First-principles data

With hybrid DFT (HSE06), we obtain for LiCu3S2 (#224) a calculated minimum direct band gap of 1.11 eV.
With hybrid DFT (HSE06), we obtain for La5YSc4Al5SiO23N (#1) a calculated minimum direct band gap of 4.07 eV, a calculated Eg^SOC of 4.05 eV, a density ρ of 4.97 g/cc and a formation energy with respect to competing phases of 25 meV/atom.
Calculations on NaLu2CuSe4 (#160) with hybrid DFT (HSE06) yield a calculated minimum direct band gap of 2.43 eV and a calculated Eg^SOC of 1.76 eV.
Calculations on Dy2O3 (dysprosium sesquioxide) (#60) with DFT (r2SCAN) (remark: 4f levels left out) yield a calculated minimum direct band gap of 4.90 eV. In the lab, Dy2O3 (Ia-3) shows a band gap of 5.0 eV.
With hybrid DFT (HSE06), we obtain for ZnAlBO4 (#62) a calculated minimum direct band gap of 6.35 eV.
With hybrid DFT (HSE06), we obtain for Zn2PtO4 (#8) a calculated minimum direct band gap of 3.12 eV.
With hybrid DFT (HSE06), we obtain for Tl2SrO2 (#166) a calculated minimum direct band gap of 2.54 eV and a calculated Eg^SOC of 2.35 eV.
Calculations on Nd2MgZnSb2O2 (#115) with hybrid DFT (HSE06) (remark: 4f levels left out) yield a calculated minimum direct band gap of 1.57 eV and a calculated Eg^SOC of 0.94 eV.
With hybrid DFT (HSE06), we obtain for Li2SnSe3 (Cmc21) a calculated minimum direct band gap of 2.52 eV and a calculated Eg^SOC of 2.43 eV.
Calculations on B2O3 (diboron trioxide) (#167) with hybrid DFT (HSE06) yield a calculated minimum direct band gap of 7.00 eV.
Calculations on HfNF (#11) with r2SCAN+rVV10 yield a calculated minimum direct band gap of 2.72 eV.
With hybrid DFT (HSE06), we obtain for KInTe2 (#166) a calculated minimum direct band gap of 1.32 eV and a calculated Eg^SOC of 0.79 eV.